Calculated properties

1. MgAlGaS2Se2 in P1, triclinic: GGA-PBEsol volume per atom 23.3 Å³ per atom
2. Pd4Ag5 in I4/mmm, tetragonal: EAM (force field) bulk modulus 138 GPa
3. Rb2MnCl6 in Fm-3m, cubic: GGA-PBEsol largest single-site spin moment (m_max) 2.789 μB
4. InCdBr3 in Pnma, Se substituting for Br (2-fold site), 1 in 24: HSE energy of substitution 1.39 eV
5. Cd2OSe(1 1 0) in I-42d, tetragonal, 5.9 Å film: HSE computed direct band gap 2.078 eV
6. Na16Ba6N in Im-3m, cubic, neutral Na vacancy (6-fold site), 46-atom cell, from the pure elements: PET-OMAD-S (machine-learned potential) formation enthalpy 0.35 eV
7. Hf2MnO3 in P-62c, hexagonal: DFT-LDA (remark: doubtful) spin polarization near EF 53.27 %
8. LaPd4Ga in Cmmm, orthorhombic, In atom occupying a Ga lattice site, 1 in 6: HSE average DOS within approximately ±0.4 eV of the Fermi level 0.277 states/eV per atom